First-principles data

crystal	symmetry	system	functional	remark	electron affinity [eV]
Cs5ClBr4	I4/m	(100) surface, 22.6 Å film	GGA-PBEsol	-	1.38
Sb2S3	R-3m, #166	2D sheet, 2 layers thick	r2SCAN+D3(BJ)	-	5.03
Na2TaNbO6(11-20) surface	R-3, #148	8.2 Å thick film	GGA-PBEsol	-	3.97
PtSnMoSe6	R3, #146	2D sheet, 1 ML	r2SCAN+rVV10	doubtful	4.93